O6 Pd2 Ti1 (P-31m, #162)
functional: vdW-DF
K_0: 182 GPa

Be4OsGe (F-43m), on the lattice of Be4FeGe
functional: r2SCAN meta-GGA
K_0: 278 GPa

Ga2 Nb1 Ta2 (P4/mbm, #127)
functional: PET-OMat-S (machine-learned potential)
K_0: 177 GPa

P2 Rb1 Tl1 Zn2 (P-3m1, #164)
functional: r2SCAN meta-GGA
K_0: 44 GPa